r2SCAN molecular dynamics predicts that one impact of a neutral 25 eV H atom on fluorinated monoclinic HfO2(-111), with 18.3 F per nm² (incident along the normal, aimed at a point 0.1 Å from the highest Hf atom, on a line that passes 0.54 Å from F 1.8 Å above the top and 0.10 Å from Hf at the top, slab at 0 K) (remark: one trajectory, not a mean) has a largest kinetic energy acquired by a recoiling F atom of the target of 0.73 eV.